DFT results

We ran r2SCAN on the (001) surface of Cr3Ru2Ge2 (space group P4/mmm) and found that its surface energy per unit area is 1.5 J/m^2.
We ran r2SCAN on the (110) face of Ti₄Zn₃SrO₁₂ (space group Im-3) and found that its surface energy per unit area is 1.3 J/m^2.
We ran r2SCAN on the (10-10) surface of Re7MnB16 (space group P-6m2) and found that its surface energy per unit area is 3.3 J/m^2.
When the (10-10) face of Ru₂Si (space group P-62m) is calculated with r2SCAN, the surface energy per unit area is 2.5 J/m^2.
We ran r2SCAN on the (1-11) surface of MnGa2 (space group P-1) and found that its surface energy per unit area is 0.8 J/m^2.
We ran r2SCAN on the (10-1) face of Hf₁₁N₁₅ (space group C2/m) and found that its surface energy per unit area is 1.2 J/m^2.
We ran r2SCAN on the (001) surface of Zn4PoSe3 (space group I-42m) and found that its surface energy per unit area is 0.5 J/m^2.
We ran r2SCAN on the (201) face of W₂Cs₃Si₂N₈ (space group Pmm2) (remark: perhaps lowered by a distortion) and found that its surface energy per unit area is 0.9 J/m^2.
We ran r2SCAN on the (111) face of HfGe₂N₄ (space group P4₁22) and found that its surface energy per unit area is 1.5 J/m^2.
We ran r2SCAN on the (001) face of ZrPdTe (space group P4/nmm) and found that its surface energy per unit area is 0.3 J/m^2.
When the (111) face of In₄HgTe₂Se (space group P2/m) is calculated with r²SCAN+rVV10, the surface energy per unit area is 0.4 J/m^2.
We ran r2SCAN on the (110) surface of B2AsP (space group Pna21) and found that its surface energy per unit area is 1.5 J/m^2.
When the (130) face of AlPt₄ (space group I4/m) is calculated with r2SCAN, the surface energy per unit area is 1.7 J/m^2.
When the (11-20) face of SnCdSr (space group P-62m) is calculated with r2SCAN, the surface energy per unit area is 0.7 J/m^2.
We ran r²SCAN+rVV10 on the (010) surface of Mg2In3 (space group Cmmm) and found that its surface energy per unit area is 0.7 J/m^2.
When the (11-1) face of GdLiKF₅ (space group P2₁/c) is calculated with r2SCAN, the surface energy per unit area is 0.4 J/m^2.
We ran r2SCAN on the (10-14) face of Zr₂CuN₂S₂ (space group R3m) and found that its surface energy per unit area is 0.8 J/m^2.
When the (100) face of Nd₅B₄C₄Se₂S₃ (space group Cmce) is calculated with r²SCAN+rVV10, the surface energy per unit area is 0.4 J/m^2.
We ran r2SCAN on the (11-1) face of ordered Sc₀.₂₅Ga₀.₇₅N (space group Cm) and found that its surface energy per unit area is 1.6 J/m^2.
We ran r2SCAN on the (001) surface of K3Al12O4N10 (space group P-42m) and found that its surface energy per unit area is 0.0 J/m^2.
When the (010) face of SnLa₂Pb₄Te₉ (space group C2/m) is calculated with r²SCAN+rVV10, the surface energy per unit area is 0.3 J/m^2.
We ran r2SCAN on the (13-1) surface of Zr2Ni6Rh (space group C2/m) and found that its surface energy per unit area is 2.3 J/m^2.
We ran r2SCAN on the (105) face of AgZr₂H₃ (space group P4/nmm) and found that its surface energy per unit area is 1.5 J/m^2.
We ran r2SCAN on the (150) surface of Zn2Be3Te5 (space group Cmc21) and found that its surface energy per unit area is 0.3 J/m^2.
We ran r2SCAN on the (20-21) surface of Zr2O2Te (space group P-3m1) and found that its surface energy per unit area is 0.2 J/m^2.
When the (331) face of Ni₂WV₃N (space group Fd-3m) (NM calculation) is calculated with r2SCAN, the surface energy per unit area is 3.0 J/m^2.
We ran r²SCAN+rVV10 on the (02-1) face of Bi₂Ba₇Te₄ (space group P1) and found that its surface energy per unit area is 0.5 J/m^2.
We ran r2SCAN on the (10-13) face of TiSi₁₀P₁₂ (space group P3m1) (remark: may be polar) and found that its surface energy per unit area is 1.1 J/m^2.
We ran PBEsol on the (01-15) face of Th₂LaKTe₄ (space group R-3m) and found that its surface energy per unit area is 0.6 J/m^2.
We ran r2SCAN on the (11-20) face of GeSi₃O (space group P3) (remark: may be polar) and found that its surface energy per unit area is 1.4 J/m^2.
When the (211) face of In₂Sr₂S₃ (space group I2₁3) is calculated with r²SCAN+rVV10, the surface energy per unit area is 0.6 J/m^2.
When the (110) face of CoCaSi₂ (space group Pbcm) (NM calculation) is calculated with r2SCAN, the surface energy per unit area is 1.2 J/m^2.